{"compound": "SnF4(001)", "system": "top Sn atom (originally bonded to 6 F) carrying 2 HCOO (the surface has 2 F fewer), 1.65 nm² cell", "method": "r2SCAN+rVV10", "Bader charge of the Sn atom [e]": 2.78, "net Bader charge of all ligands [e]": -1.12, "outward movement of the Sn atom [Å]": 0.51, "length of the shortest bond between Sn and a surface atom [Å]": 2.05, "number of bonds still linking the Sn atom to the surface": 4}